Computed values

Q: What does HSE give for ruthenium substituting for hafnium in monoclinic HfO$_{2}$ (charge -3, spin 1/2, about C1 symmetry, nucleus: O with 2 Hf at 1.93 to 1.94 Å, 3.13 Å from the atom with the most spin) (remark: this charge is never the stable one)?
A: The oxygen-17 hyperfine interaction tensor eigenvalue closest to zero is -1.70 MHz, the intermediate-magnitude principal value of the ¹⁷O hyperfine tensor is -1.75 MHz, the largest-magnitude principal value of the ¹⁷O hyperfine tensor is -4.43 MHz and the core contribution to the ¹⁷O Fermi contact term is 0.46 MHz.

Q: What does HSE give for arsenic substituting for aluminum in corundum (Al$_{2}$O$_{3}$) (charge -3, spin 1/2, about C1 symmetry, nucleus: O with 4 Al at 1.83 to 2.00 Å, 2.89 Å from the atom with the most spin) (remark: this charge is never the stable one)?
A: The oxygen-17 hyperfine interaction tensor eigenvalue closest to zero is -59.1 MHz, the intermediate-magnitude principal value of the ¹⁷O hyperfine tensor is -59.2 MHz, the largest-magnitude principal value of the ¹⁷O hyperfine tensor is -77.8 MHz and the core contribution to the ¹⁷O Fermi contact term is 3.82 MHz.

Q: What does HSE give for a vacancy of Si in alpha-quartz SiO2 (P3221) (charge -1, spin 1/2, about C1 symmetry, nucleus: O with 1 O at 1.44 Å and 1 Si at 1.74 Å, part of the defect, 2.92 Å from the atom with the most spin) (remark: this charge is never the stable one)?
A: The oxygen-17 hyperfine interaction tensor eigenvalue closest to zero is 0.42 MHz, the intermediate-magnitude principal value of the ¹⁷O hyperfine tensor is 1.28 MHz, the largest-magnitude principal value of the ¹⁷O hyperfine tensor is -5.30 MHz and the core contribution to the ¹⁷O Fermi contact term is 0.97 MHz.